At the r2SCAN level, La₃RhIn₃Pb₂ (space group P6̄2m) shows an avg. Im ε_inter for λ from 800 to 2500 nm of 25.